monoclinic (P21/c) Hf0.5Zr0.5O2 with Dy on 6.25% of the cation sites and compensating vacancies on 1.56% of the O sites (stress-free, one quasi-random Hf15Zr15Dy2O63 cell) was studied in r2SCAN+rVV10, where its mean Bader charge of Dy equals 2.20 e, its mean Bader charge of Hf equals 2.72 e, its mean Bader charge of Zr equals 2.68 e and its mean Bader charge of O equals -1.35 e.
tetragonal (P42/nmc) ZrO2 with Dy on 6.25% of the cation sites and compensating vacancies on 1.56% of the O sites (stress-free, one quasi-random Zr30Dy2O63 cell) was studied in r2SCAN+rVV10, where its mean Bader charge of Dy equals 2.22 e, its mean Bader charge of Zr equals 2.70 e and its mean Bader charge of O equals -1.35 e.